Calculated properties

C on O's site in MgO [Fm-3m] (in its lowest form at each charge) was studied in DD-r²SCAN (remark: not checked against measurements), where its isotropic principal value of the elastic dipole (positive if it expands the crystal) (charge -2, Fermi level at the valence band top) equals 17.5 eV. Within ωB97M-V//r²SCAN+rVV10, the HBr/GaN(10-10) adsorption system with a bare substrate (coverage 1.01 per nm², intact) (remark: not checked against measurements; at best metastable, as a reacted form is lower in r2SCAN+rVV10) is found to have an adsorption energy (negative if bound) of -0.62 eV. AlBrI_ads → AlI_ads + Br_ads on aluminum-terminated Al3Ti(110) was studied in optB88-vdW//rev-vdW-DF2 (remark: the same calculation in rev-vdW-DF2 missed its lab check; the top lies below the separated reactants or products), where its activation barrier from the adsorbed reactant equals 0.33 eV. Within r2SCAN meta-GGA, a Be substitutional in diamond-cubic Ge is found to have a Bader charge of the Be atom (defect charge -2) of 1.49 e. The reaction O-H* + Ru(tmm)(CO)3 → O-Ru(CO)3(tmm·H)* (Ru(tmm)(CO)3 = tricarbonyl(trimethylenemethane)ruthenium) at a full inhibitor layer of butylphosphonic acid (bound by BuPO3H2 + OH* → PC4H10O3* + H2O; 3.4 per nm²) on amorphous SiO2 film surface with an areal OH density of 4.1/nm² (1.45 nm² cell) was studied in r²SCAN+rVV10 (remark: not checked against measurements; a structure isn't fully relaxed; from a constrained structure, not a true saddle; one patch of a glass that a learned potential made; the slab has a lower form), where its transition-state energy (relative to the separated reactants) equals 2.96 eV, its activation barrier (from the adsorbed state) equals 3.73 eV and its shift of the transition-state energy by the inhibitor (inhibited less uninhibited surface, each at its best site) equals 2.79 eV. the Sn cluster of 3 atoms on the hydroxylated α-Al2O3(0001) surface, with 15.3 bridging OH per nm² (lowest form found, unreacted with the surface) was studied in GGA-PBEsol (remark: the same calculation in r2SCAN+rVV10 missed its lab check), where its binding energy per atom against isolated adatoms (positive if bound) equals 1.07 eV and its energy to detach one atom as an isolated adatom equals 1.33 eV. Within PBEsol + transition-state theory with r²SCAN vibrations, V_Zr–V_Al complex in orthorhombic AlZr [Cmcm, No. 63] (remark: the same calculation in r2SCAN missed its lab check on diffusion in compounds; a lower path may exist) is found to have a log10 of the defect's own diffusion coefficient in cm²/s at 300 °C (along c) of -10.5. Within r²SCAN+rVV10, a defect-free In-O bonding site near the interface of an a-SiO2 film on a-InGaZnO4 (model 2) (0.4 Å into the amorphous SiO2 from interface 1, total charge 0, reaction: In-O + HF → In-F + H-O) (remark: one path at one site in one model; the bonds that change differ from those named; not checked against measurements) is found to have a forward barrier of 1.20 eV.